Computed values

| crystal | symmetry | case | method | remark | result |
|---|---|---|---|---|---|
| WC-type niobium nitride | P$\bar{6}$m2 | - | GGA-PBE | - | mean density of states in a window of roughly ±0.2 eV centred on E$_{F}$ 0.117 states/eV per atom |
| PbBi | P4/mmm | -3% equibiaxial strain in (110) | GGA-PBEsol | - | mean density of states in a window of roughly ±0.2 eV centred on E$_{F}$ 0.515 states/eV per atom; mean Fermi velocity ⟨v$_{F}$⟩ 10.90 10⁵ m/s; avg. in-plane stress (+ = tension) -0.532 GPa |
| TiVO$_{4}$ | Cmmm | uniaxially strained by -0.5% along [001] | GGA-PBEsol | - | mean density of states in a window of roughly ±0.2 eV centred on E$_{F}$ 0.449 states/eV per atom; spin polarization ratio near the Fermi energy 96.40 %; max. atomic spin moment m$_{s}$ 0.732 Bohr magnetons; E$_{strained}$ − E$_{unstrained}$ 0.306 meV/atom; applied uniaxial stress (σ > 0 for tension) -1.979 GPa |
| CuPt | P$\bar{6}$m2 | keeping the NiPt lattice | LDA | doubtful | mean density of states in a window of roughly ±0.2 eV centred on E$_{F}$ 0.415 states/eV per atom |
| CaCdSn$_{2}$ | P4/mmm | - | revTPSS | - | mean density of states in a window of roughly ±0.2 eV centred on E$_{F}$ 0.387 states/eV per atom |
| Sc$_{2}$V$_{2}$GeSi | P4mm | uniaxially strained by +2% along [100] | GGA-PBE | - | mean density of states in a window of roughly ±0.2 eV centred on E$_{F}$ 0.899 states/eV per atom; spin polarization ratio near the Fermi energy 3.07 %; max. atomic spin moment m$_{s}$ 0.155 Bohr magnetons; E$_{strained}$ − E$_{unstrained}$ -0.291 meV/atom; applied uniaxial stress (σ > 0 for tension) -0.459 GPa |
| AuAl | Pnma | - | GGA-PBEsol | - | mean density of states in a window of roughly ±0.2 eV centred on E$_{F}$ 0.240 states/eV per atom; m.p. 869.0 K |
| VSiC$_{2}$ | P6$_{3}$mc | uniaxially strained by -2.25% along [1$\bar{1}$00] | r2SCAN+rVV10 | - | mean density of states in a window of roughly ±0.2 eV centred on E$_{F}$ 0.463 states/eV per atom |